{"compound": "diffusion of the Ni vacancy along the Σ5 (310)[001] symmetric tilt grain boundary in CsCl-type NiAl", "method": "RPBE", "remark": "not checked against measurements", "defect segregation energy, E_seg, from the NiAl bulk to the boundary (negative for attraction) [eV]": -0.06}